DFT results

Compound & System & Method & Remark & Result \\
\hline
a-InGaZnO (In:Ga:Zn = 2:3:1) & In atom (bonded to 6 O; to 5 O without the defect; 3.54 Å from the defect) at an O vacancy (charge 0; the missing O was bonded to 2 In, 1 Ga and 1 Zn; nearest metals Zn at 1.6 Å, Ga at 1.7 Å, In at 2.4 Å, In at 2.6 Å and In at 3.5 Å) & HSE06 on r2SCAN geometries & such values missed their lab check, which had only other elements; a learned potential made the glass; the sign means little, as η is near 1 & ¹¹⁵In quadrupolar coupling constant C_Q -269 MHz \\
non-crystalline In-Ga oxide of metal composition In:Ga = 2:1 & In atom (with a share of the trapped electrons; neighbours O at 2.15, 2.21, 2.34 and 2.45 Å; nearest metal Ga at 3.07 Å; 3.48 Å from the defect) at an O vacancy holding one H (charge -1; as H on metal; the missing O was bonded to 2 In and 1 Ga; nearest metals Ga at 1.8 Å, In at 2.0 Å, In at 2.4 Å, In at 3.4 Å and In at 3.5 Å) & LAK on r2SCAN geometries & such values missed their lab check, which had only other elements; a learned potential made the glass; it may ionize in a larger cell; metals trap two of the electrons, and in HSE06 such forms are almost never as stable as charge +1; includes a lasting rearrangement of the glass & ¹¹⁵In quadrupolar coupling constant C_Q 257 MHz; EFG asymmetry parameter η 0.64 \\